{"formula": "Mn4B3C", "sg": "No. 38", "xc": "DFT (PBE)", "total magnetic moment per atom [μ_B/atom]": 0.00}